2H-MoSe2 in P63/mmc, interstitial Cr / DD-RSH-CAM (remark: a lower state may be missing; a less sure level; this method missed its lab check on levels) / no-phonon line energy for electron trapping by the defect in charge state +2: 1.00 eV / Franck–Condon shift for electron capture at charge +2: 0.06 eV / luminescence band maximum for radiative capture of an electron by the defect with charge +2: 0.94 eV / photoluminescence linewidth at 300 K for recombination of a conduction-band electron with the defect in charge state +2: 0.13 eV